First-principles data

| formula | system | functional | remark | adsorption free energy in the harmonic approximation at 200 °C and 10 Pa [eV] | adsorption free energy in the harmonic approximation at 300 °C and 10 Pa [eV] | adsorption free energy in the harmonic approximation at 400 °C and 10 Pa [eV] |
|---|---|---|---|---|---|---|
| Al(CH3CH(CH2)CH3)2(Me-amd) adsorbed on Al-terminated RuAl(100) | Me-amd: N,N'-dimethylacetamidinate | optB88-vdW//rev-vdW-DF2 | the same calculation in rev-vdW-DF2 missed its lab check on binding energies | -0.28 | 0.07 | 0.42 |
| CH3CCC(CH3)O adsorbed on Mo(110) | - | r2SCAN+rVV10//rev-vdW-DF2 | the same calculation in rev-vdW-DF2 missed its lab check on binding energies | -3.84 | -3.52 | -3.19 |
| SiI₂ adsorbed on the TiSi₂ (131) facet terminated by silicon and titanium (C54 structure, a axis shortest, c axis longest) | - | r2SCAN+rVV10//rev-vdW-DF2 | the same calculation in rev-vdW-DF2 missed its lab check on binding energies; some starts fell apart, so it may be short-lived | -1.99 | -1.72 | -1.46 |
| adsorbed AlH₂F on Al-terminated Al₃Ta(110) | - | optB88-vdW//rev-vdW-DF2 | the same calculation in rev-vdW-DF2 missed its lab check on binding energies | -0.70 | -0.44 | -0.18 |
| CO₂_ads on ruthenium (101̄1) | - | rev-vdW-DF2 | this method missed its lab check on binding energies | 0.31 | 0.56 | 0.81 |
| MoBr₄* on tetragonal MoSi₂(110) (Mo/Si termination) | - | r2SCAN+rVV10//rev-vdW-DF2 | the same calculation in rev-vdW-DF2 missed its lab check on binding energies | -3.97 | -3.67 | -3.38 |
| CH3N(CH3)CH2CHCH2 adsorbed on Ni/Si-terminated NiSi(111) | - | rev-vdW-DF2 | this method missed its lab check on binding energies | -0.78 | -0.45 | -0.13 |
| CH2NH adsorbed on Ni(111) | - | r2SCAN+rVV10//rev-vdW-DF2 | the same calculation in rev-vdW-DF2 missed its lab check on binding energies | -0.33 | -0.06 | 0.21 |
| SiF₃N(CH₃)₂ adspecies on the Si-terminated (011) surface of PtSi (cell axes b < a < c) | - | optB88-vdW//rev-vdW-DF2 | the same calculation in rev-vdW-DF2 missed its lab check on binding energies | 0.55 | 0.83 | 1.11 |
| AlH2(dmap) adsorbed on Al/Ni-terminated NiAl(110) | dmap: 1-dimethylamino-2-propoxide | optB88-vdW//rev-vdW-DF2 | the same calculation in rev-vdW-DF2 missed its lab check on binding energies | -0.77 | -0.48 | -0.21 |
| W(CO)6 adsorbed on Si-terminated tetragonal WSi2(112) | - | rev-vdW-DF2 | this method missed its lab check on binding energies | 0.68 | 0.97 | 1.26 |
| surface-bound AlHI₂ on aluminum-terminated θ-CuAl₂(001) | - | RPBE//rev-vdW-DF2 | the same calculation in rev-vdW-DF2 missed its lab check on binding energies | 0.10 | 0.37 | 0.64 |